Simulation summary

With optB88-vdW//rev-vdW-DF2, we obtain for the Cl-loss step SiCl₃* → SiCl₂* + Cl* on the ScSi(010) slab (Sc/Si-terminated, bulk cell edges c < a < b) (remark: the same calculation in rev-vdW-DF2 missed its lab check; the program warned about an electronic state; the saddle has no imaginary mode on a rigid slab; the barrier may be too low, as DFT didn't follow the whole path) an activation barrier relative to the adsorbed reactant of 0.00 eV.
Calculations on polar orthorhombic (Pca21) HfO2 with La on 6.25% of the cation sites, compensating vacancies on 1.56% of the O sites and uncompensated vacancies on 3.12% of the O sites (stress-free, one quasi-random Hf30La2O61 cell, single domain, axis 1 the long one and 3 along the polarization as counted from fluorite) with r2SCAN+rVV10 (remark: not checked against measurements) yield a C11 of 362 GPa, a C22 of 366 GPa, a C33 of 362 GPa, a C23 of 123 GPa, a C13 of 112 GPa and a C12 of 141 GPa.
With r2SCAN + SOC + Boltzmann transport with a constant mean free path, we obtain for cubic Cu₅Lu (r2SCAN structure) (remark: the same calculation in r2SCAN missed its lab check) an ordinary RH (295 K, B → 0) of 0.014 ×10⁻¹⁰ m³/C.
With r2SCAN+rVV10, we obtain for an isolated Ru adatom on Mo(110) under 3% biaxial compressive strain a minimum adatom–Mo distance at the TS of the lowest-barrier hop of 2.32 Å, an adatom height at the transition state of the easiest hop, relative to the clean surface's outermost atom of 1.84 Å, a Bader charge at the transition state of the lowest-barrier hop of -0.53 e and a Hirshfeld spin moment (absolute value) of the diffusing adatom at the top of the lowest hopping barrier of 0.32 μB.
Calculations on missing oxygen atom in amorphous In-Ga-Zn oxide with In, Ga and Zn in the atomic ratio 5:1:6 with HISS (remark: a learned potential made the glass; not checked against measurements; some of its traps are shallow in r2SCAN, and may ionise in a larger cell) yield an inter-sample standard deviation of the +2/0 thermodynamic charge transition level, between the lowest-energy sites of each charge state of 0.13 eV.
Calculations on molybdenum incorporated on the boron sublattice (Mo_B) in zincblende BP (charge +1, 2 unpaired electrons, no free-carrier scattering, 1e20 defects/cm³) with PBEsol (partly with r2SCAN force constants) + T-matrix and Boltzmann transport (remark: the same calculation in r2SCAN missed its lab check on dopants that give free carriers; leaves out scattering by the defect's spin or reorientation; from a small supercell, whose images affect the defect strongly) yield a mean phonon-defect scattering rate τ⁻¹ at a frequency of 1.5 THz of 0.82 ns⁻¹, a mean phonon-defect scattering rate τ⁻¹ at a frequency of 2 THz of 5.1 ns⁻¹, a mean phonon-defect scattering rate τ⁻¹ at a frequency of 3 THz of 630 ns⁻¹, a mean phonon-defect scattering rate τ⁻¹ at a frequency of 4 THz of 41 ns⁻¹, a mean phonon-defect scattering rate τ⁻¹ at a frequency of 6 THz of 150 ns⁻¹ and a mean phonon-defect scattering rate τ⁻¹ at a frequency of 8 THz of 160 ns⁻¹.
Calculations on Co(CO)₂⁻ formation by electron attachment to gas-phase CoBr(CO)₂ with loss of a neutral bromine atom with CCSD(T)//ωB97X-D3(BJ) (remark: not checked against measurements; a ground state's spin is unsure) yield a 0 K thermochemical threshold energy of 2.50 eV.
With scalar-relativistic ωB97M-V, we obtain for a pair of neutral Na and Br atoms in vacuum (lowest electronic state found, relative to the separate atoms) (remark: not checked against measurements) an interaction energy ΔE_int at 0.2 Å of 7403.8 eV, an interaction energy ΔE_int at 0.25 Å of 4670.3 eV, an interaction energy ΔE_int at 0.3 Å of 3062.6 eV, an interaction energy ΔE_int at 0.35 Å of 2080.2 eV, an interaction energy ΔE_int at 0.4 Å of 1461.9 eV and an interaction energy ΔE_int at 0.45 Å of 1062.1 eV.